DFT results

* potassium aluminum bromide KAlBr6 (P1, no. 1): r2SCAN+rVV10 n(K 3p) per atom summed over filled states 6.0, K 3p-band center vs. VBM (occupied states) -12.10 eV, n(Al 3p) per atom summed over filled states 1.6, n(Br 4p) per atom summed over filled states 5.3, Br 4p-band center vs. VBM (occupied states) -1.52 eV
* La3O4Se3Yb (Amm2, no. 38): DFT (r2SCAN) n(Yb 4f) per atom summed over filled states 13.2, Yb 4f-band center vs. VBM (occupied states) -1.59 eV, n(O 2p) per atom summed over filled states 4.7, O 2p-band center vs. VBM (occupied states) -2.82 eV, n(Se 4p) per atom summed over filled states 4.4, Se 4p-band center vs. VBM (occupied states) -1.99 eV